DFT results

Within r2SCAN+rVV10, an O vacancy near the interface of amorphous Al2O3 on monolayer WSe2 (4.8 Å into the amorphous Al2O3 from interface 1, at a site bonded to 3 Al) (remark: one site in one model; a metastable level in HSE06; includes a wider rearrangement of the stack; a lower structure may be missing; the same calculation in HSE06 missed its lab check) is found to have a CTL (+2/+1) referenced to the VBM of single-layer WSe₂ of 1.41 eV.
Within TASK, interstitial H near the interface of amorphous HfO2 on monolayer WSe2 (5.3 Å into the amorphous HfO2 from interface 1, bonded to 1 O at charge +1, bonded to 3 Hf at charge -1) (remark: one site in one model; one charge is only metastable; the same calculation in HSE06 missed its lab check) is found to have a CTL (0/-1) referenced to the VBM of single-layer WSe₂ of -0.54 eV.